DFT results

At the DFT-HSE06 level, B incorporated on the Al sublattice paired with C incorporated on the N sublattice (BAl–CN) in wurtzite AlN (charge +2, spin 1/2, about Cs symmetry, nucleus: Al with 3 N at 1.85 to 1.89 Å and 1 C at 2.33 Å, 2.33 Å from the atom with the most spin, mean of 2 alike) shows a quadrupole coupling eQVzz/h of ²⁷Al of 15.8 MHz, a field-gradient asymmetry η of 0.29, a net spin on the atom (in its Voronoi cell) of 0.045 electrons, a net s spin on the atom (in its PAW sphere) of 0.002 electrons, a net p spin on the atom (in its PAW sphere) of 0.014 electrons and a net d spin on the atom (in its PAW sphere) of 0.006 electrons. According to r²SCAN on HSE06 geometries, a Ni interstitial defect ($\mathrm{Ni_{i}}$) in alpha-Al$_{2}$O$_{3}$ (charge +1, spin 1/2, about Ci symmetry, nucleus: Al with 6 O at 1.84 to 1.97 Å, 3.67 Å from the atom with the most spin, mean of 2 alike) has a quadrupole coupling eQVzz/h of ²⁷Al of 1.96 MHz and a net spin on the atom (in its Voronoi cell) of 0.002 electrons.